DFT results

Formula	Symmetry	Theory	Total magnetic moment per atom [μ_B/atom]
BiSb3Te3	R-3m	r²SCAN+rVV10	0.00